At the HSE06 hybrid DFT level, hexagonal Ti4InSnC2 (11-20) in P-6m2 (7.8 Å thin film) shows a density of states within about 0.2 eV of the Fermi level of 0.425 states/eV per atom.
According to EAM (force field), orthorhombic TaTi3Co12 in Immm has a bulk modulus of 166 GPa.
According to r2SCAN meta-GGA, a Co_{V} center in trigonal V2AlF9 in P-3m1 (substituted fraction x = 1/6) (remark: doubtful: the moment doesn't fit the electron count, so bands are partly filled on this k-mesh) has a net spin moment of the cell of 12.22 μB and a largest spin moment on one atom of 2.771 μB.
At the WC level, tetragonal LaCoSb2 in P4/nmm shows a density of states within about 0.2 eV of the Fermi level of 0.616 states/eV per atom, a spin polarisation near the Fermi level of 1.08 % and a largest spin moment on one atom of 0.903 μB.
At the r2SCAN+D3(BJ) level, monoclinic In2Ga2TeSe2S in Pm shows a hole mass (harmonic mean over directions) of 0.297 m_e, a shear modulus (Hill average) of 16.37 GPa, a Young's modulus (Hill average) of 40.68 GPa, an energy of mixing from In4TeSe2S and Ga4TeSe2S in the Pm structure of 22.87 meV/atom and a Poisson's ratio (Hill average) of 0.242.
According to HSE06 hybrid DFT, a neutral Si-on-C antisite (site 2 of 3) in Si5C3 in P3m1 (32-atom cell, Si-rich) (remark: doubtful: it includes the strain energy of another functional's geometry) has a defect formation energy of 2.16 eV.
According to HSE12s, the (110) surface of InGaP2 in Pmc21 (10.3 Å film) has a calculated band gap of 2.08 eV. Measurements on bulk Ga0.5In0.5P (alloy, F-43m) find a band gap of 1.85 eV (direct).
According to SCAN+rVV10, a Li_{i}^{0} center in tetragonal K5AuI4 in I4/mmm (30 atoms/cell) has a calculated widest gap near the Fermi level of 3.363 eV and a calculated gap between filled and empty levels of 0.000 eV.